bare a-InGaZnO₄, Ta atom (in C10H30N5Ta; bonded to 5 N, and to O of the surface) of reacted Ta(NMe2)5 (split into C8H24N4Ta (on Ga and O) and C2H6N (on Ga)), coverage 0.86 per nm²; r2SCAN on r2SCAN+rVV10 geometries (remark: one small patch, and a learned potential made the glass; other products may be lower); ground-state partial charge on Ta from Bader analysis 2.65 e; Bader atomic charge q(Ta) in the core-hole final state, hole charge counted 2.38 e; Bader electron gain ΔN of the adsorbate in response to core ionization (overestimates the transferred charge) 0.34